initially bare monoclinic HfO2(-111), after adsorbing 3.1 HF per nm², 1.31 nm² cell | r2SCAN+rVV10 (remark: a rebuilt layer, which a real surface needn't reach) | mean Bader charge (added F bonded to 1 Hf) -0.75 e | mean F-Hf bond length (added F bonded to 1 Hf) 1.965 Å